compound; symmetry; case; method; remark; total magnetic moment per atom [μB/atom]
PdNi7; P2/m; +1.5% biaxial strain in the (001) plane; PBEsol; -; 0.59
Gd2MnIn2Ga6; P4/mmm; -; PBE+U; -; 1.08
CrFeBr6; -; sheet, +0.8% biaxial strain in its plane; PBEsol; not the ground state; 1.00
ReSSe; -; sheet; PBE; doubtful; 0.21
Fe5Co3; Cmmm; +1.5% biaxial strain in the (001) plane, other dimensions held; PBE; -; 2.28
HfNbTi2O8; Cmm2; -; r2SCAN+D3(BJ)-ATM; -; 0.08
Fe5Co2; Fmmm; +2.4% biaxial strain in the (001) plane, other dimensions held; PBEsol; -; 2.30
Cu2CoSiS4; I-42m; -; r²SCAN; -; 0.00
VC; P-6m2; -; LDA; -; 0.00
VMnSi3; Cmcm; -; PBE; -; 0.45
CrFeRh2; Pmmm; -; r²SCAN; -; 1.33
CrN; I4/mmm; +1.5% shear strain between [110] and [001]; LDA; -; 0.00